We ran DFT (r2SCAN) on an oxygen–oxygen defect pair ($\mathrm{O_{As}}$–$\mathrm{O_{As}}$) in GaAs (charge +2, C2v symmetry) and found that its average distance between the other of the two defect O atoms and its 3 neighbouring Ga atoms in a supercell of 64 lattice sites sampled at a single k-point is 2.011 Å, its mean separation of one of the defect's two oxygen atoms from 3 neighbouring gallium atoms in a cell of 64 lattice sites sampled at one k-point is 2.011 Å and its total spin magnetic moment is 0 Bohr magnetons.